| compound | system | functional | remark | binding energy of occupied level 7 (counted from the highest, with levels of like energy grouped) [eV] | binding energy of occupied level 8 (counted from the highest, with levels of like energy grouped) [eV] | binding energy of occupied level 9 (counted from the highest, with levels of like energy grouped) [eV] | binding energy of occupied level 10 (counted from the highest, with levels of like energy grouped) [eV] | binding energy of occupied level 11 (counted from the highest, with levels of like energy grouped) [eV] | binding energy of occupied level 12 (counted from the highest, with levels of like energy grouped) [eV] |
|---|---|---|---|---|---|---|---|---|---|
| gaseous Mn(SiH3)(CO)5 | name: pentacarbonyl(silyl)manganese | G0W0@ωB97X-D3(BJ)//ωB97X-D3(BJ) | not checked against measurements | 15.2 | 16.0 | 16.1 | 16.5 | 17.1 | 17.9 |